With LDA, we obtain for a neutral As vacancy (4-fold site) in Y2Ni4CuAs3 (P-4m2) (30-atom cell, from the pure elements) (remark: doubtful: it includes the strain energy of another functional's geometry) a formation energy of 3.98 eV.
With MACE-MPA-0 (machine-learned potential), we obtain for a neutral Cu interstitial in CsRhSe2 (R3m) (28-atom cell, from the pure elements) a formation energy of 1.07 eV.
With HSE06, we obtain for a neutral nitrogen vacancy (VN) in cubic Cs$_{2}$MgFeC$_{6}$N$_{6}$ (No. 225) (supercell size: 32 atoms, reference: pure elements) (remark: doubtful: it includes the strain energy of another functional's geometry) a formation energy of 5.49 eV.
With HSE06, we obtain for a neutral titanium vacancy (VTi) (6-fold site) in orthorhombic Ti$_{3}$Nb$_{3}$Si$_{4}$ (No. 38) (supercell size: 30 atoms, reference: pure elements) (remark: doubtful: it includes the strain energy of another functional's geometry) a formation energy of 4.20 eV.
Calculations on a neutral germanium interstitial (Ge$_\text{i}$) in trigonal Sn$_{3}$Ge$_{2}$Si$_{3}$ (No. 156) (supercell size: 32 atoms, reference: pure elements) with r2SCAN+SOC (remark: doubtful: it includes the strain energy of another functional's geometry) yield a formation energy of 3.13 eV.
Calculations on a neutral yttrium vacancy (VY) in monoclinic Li$_{2}$YBiTe$_{4}$ (No. 10) (supercell size: 32 atoms, reference: pure elements) with PBEsol (remark: doubtful) yield a formation energy of 6.12 eV.
With r²SCAN, we obtain for a neutral platinum vacancy (VPt) in orthorhombic PtSnS (No. 29) (supercell size: 24 atoms, reference: pure elements) a formation energy of 3.04 eV.
With r²SCAN, we obtain for a neutral rhodium vacancy (VRh) in rhombohedral IrRh (No. 166) (Rh-rich limit, 32-atom supercell) (remark: doubtful) a formation energy of 1.70 eV.
With PBEsol, we obtain for a neutral gallium vacancy (VGa) (site 4 of 4) in tetragonal Sc$_{2}$ZrGa$_{9}$ (No. 123) (supercell size: 24 atoms, reference: pure elements) (remark: doubtful) a formation energy of 0.65 eV.
With PET-OMat-S (machine-learned potential), we obtain for a neutral V-on-Hf antisite (next to 12 Fe and 4 Hf) in Hf3VFe8 (R3m) (36-atom cell, from the pure elements) a formation energy of 0.86 eV.
Calculations on a neutral calcium vacancy (VCa) in tetragonal CaNiSb$_{2}$ (No. 129) (supercell size: 32 atoms, reference: pure elements) with MACE-MPA-0 (machine-learned potential) yield a formation energy of 3.00 eV.
Calculations on a neutral bismuth vacancy (VBi) in monoclinic CaRuBi$_{2}$O$_{8}$ (No. 10) (supercell size: 24 atoms, reference: pure elements) with HSE06 (remark: doubtful: it includes the strain energy of another functional's geometry) yield a formation energy of 6.07 eV.
Calculations on a neutral Sb-on-Cu antisite in Zr5CuSb3 (P63/mcm) (36-atom cell, from the pure elements) with PBEsol yield a formation energy of -0.57 eV.
Calculations on a neutral tantalum vacancy (VTa) in monoclinic TaIrO$_{4}$ (No. 12) (supercell size: 48 atoms, reference: pure elements) with TM (remark: doubtful: it includes the strain energy of another functional's geometry) yield a formation energy of 9.46 eV.
With AM05, we obtain for a neutral cesium interstitial (Cs$_\text{i}$) in tetragonal Cs$_{2}$Cd$_{2}$AsBi (No. 99) (supercell size: 24 atoms, reference: pure elements) (remark: doubtful: it includes the strain energy of another functional's geometry) a formation energy of 1.63 eV.
With TM, we obtain for a neutral germanium vacancy (VGe) (4-fold site) in tetragonal Sr$_{2}$Au$_{4}$Ge$_{3}$As (No. 115) (supercell size: 30 atoms, reference: pure elements) (remark: doubtful: it includes the strain energy of another functional's geometry) a formation energy of 0.56 eV.
With vdW-DF, we obtain for a neutral hafnium vacancy (VHf) in cubic hafnium disulphide (HfS$_{2}$) (No. 227) (S-rich limit, 24-atom supercell) (remark: doubtful: it includes the strain energy of another functional's geometry) a formation energy of 2.62 eV.
With r²SCAN, we obtain for a neutral cesium vacancy (VCs) (4-fold site) in rhombohedral Cs$_{4}$ZnAs$_{2}$ (No. 166) (supercell size: 28 atoms, reference: pure elements) a formation energy of 1.81 eV.
Calculations on a neutral indium vacancy (VIn) (next to 3 As and 1 P) in monoclinic In$_{2}$Ga$_{3}$P$_{4}$As (No. 8) (supercell size: 30 atoms, reference: pure elements) with vdW-DF-C09 (remark: doubtful: it includes the strain energy of another functional's geometry) yield a formation energy of 1.83 eV.
With PBEsol, we obtain for a neutral Y vacancy in YSc2AlC (P4/mmm) (30-atom cell, from the pure elements) a formation energy of 4.65 eV.
Calculations on a neutral chlorine vacancy (VCl) (site 1 of 2) in orthorhombic cesium lead trichloride (No. 62) (supercell size: 40 atoms, reference: pure elements) with HSE06 (remark: doubtful: it includes the strain energy of another functional's geometry) yield a formation energy of 3.43 eV.
With HSE06, we obtain for neutral yttrium on the sodium site (YNa) (site 2 of 2) in rhombohedral KNa$_{2}$YCl$_{6}$ (No. 146) (supercell size: 30 atoms, reference: pure elements) (remark: doubtful: it includes the strain energy of another functional's geometry) a formation energy of 2.33 eV.
Calculations on a neutral N vacancy (site 3 of 8) in InAl3N4 (Pm) (32-atom cell, from the pure elements) with SevenNet-0 (machine-learned potential) yield a formation energy of 3.21 eV.
With r2SCAN+D3(BJ)+SOC, we obtain for a neutral gallium vacancy (VGa) in tetragonal Au$_{4}$GaSnSb$_{2}$ (No. 139) (supercell size: 32 atoms, reference: pure elements) (remark: doubtful: it includes the strain energy of another functional's geometry) a formation energy of 1.12 eV.
With r2SCAN+D3(BJ)+SOC, we obtain for a neutral phosphorus vacancy (VP) (site 1 of 3) in monoclinic CuGe$_{2}$P$_{3}$ (No. 9) (supercell size: 36 atoms, reference: pure elements) (remark: doubtful: it includes the strain energy of another functional's geometry) a formation energy of 1.63 eV.
With PBEsol, we obtain for a neutral aluminum vacancy (VAl) in cubic Sc$_{2}$IrAl (No. 225) (supercell size: 32 atoms, reference: pure elements) a formation energy of 0.69 eV.
With r2SCAN+SOC, we obtain for a neutral silver vacancy (VAg) (site 1 of 3) in monoclinic Ag$_{5}$Al$_{3}$ (No. 12) (Ag-rich limit, 24-atom supercell) (remark: doubtful: it includes the strain energy of another functional's geometry) a formation energy of 0.63 eV.
Calculations on a neutral vanadium vacancy (Vac$_\text{V}$) (site 2 of 4) in triclinic CaV$_{4}$O$_{8}$ (No. 1) (supercell size: 26 atoms, reference: pure elements) with r²SCAN (remark: doubtful: the cells may differ in a second way, such as a distortion that only some of them made, so their differences needn't come from the stated change) yield a formation energy of 3.70 eV.
With HSE06, we obtain for a neutral silver vacancy (VAg) in orthorhombic Y$_{5}$Pd$_{2}$Ag (No. 69) (supercell size: 32 atoms, reference: pure elements) (remark: doubtful: it includes the strain energy of another functional's geometry) a formation energy of 1.47 eV.
With rVV10, we obtain for a neutral tellurium vacancy (VTe) (site 6 of 9) in triclinic Sc$_{2}$Bi$_{3}$SbTe$_{9}$ (No. 1) (supercell size: 30 atoms, reference: pure elements) a formation energy of 1.85 eV.
With PBEsol, we obtain for a neutral nickel interstitial (Ni$_\text{i}$) in tetragonal Sr$_{2}$Pt$_{4}$NiGa$_{3}$ (No. 115) (supercell size: 30 atoms, reference: pure elements) a formation energy of 1.41 eV.
With r²SCAN, we obtain for neutral platinum on the titanium site (PtTi) in orthorhombic Ti$_{2}$Pt$_{3}$Ni$_{3}$ (No. 47) (supercell size: 32 atoms, reference: pure elements) a formation energy of 2.77 eV.